Calculated properties

Formula & Space group & experiment & Method & Result \\
\hline
In3Al5O12 & Ia-3d & - & HSE06 & theoretical least direct gap 4.32 eV; density 5.40 g/cm³; energy above competing phases 58 meV/atom \\
Zn3SeS2 & Cc & - & HSE06 & theoretical least direct gap 3.04 eV \\
silver hexachlororhenate & R-3 & - & HSE06 & theoretical least direct gap 2.68 eV; theoretical band gap with spin-orbit coupling 2.39 eV \\
α-La(IO3)3 & - & - & HSE06 & theoretical least direct gap 4.66 eV; theoretical band gap with spin-orbit coupling 4.54 eV \\
Li2HgSnSe4 & I-42m & Li2HgSnSe4 (Pmn21): band gap 1.93 eV (single crystal) & HSE06 & theoretical least direct gap 1.78 eV \\
Ag3ScCl6 & R-3 & - & HSE06 & theoretical least direct gap 4.47 eV; theoretical band gap with spin-orbit coupling 4.31 eV; density 3.97 g/cm³; energy above competing phases 20 meV/atom \\
NaYMgWO6 & P2_1 & - & HSE06 & theoretical least direct gap 5.13 eV \\
Sc3InSe6 & R3 & - & r2SCAN0 & theoretical least direct gap 3.17 eV; density 4.92 g/cm³; energy above competing phases 62 meV/atom \\